Crystal	Space group	Method	Bulk modulus B [GPa]
Zr4Ti2O3	C2/m	GGA-PBEsol	176
ScAsO3	R3m	DFT-LDA	98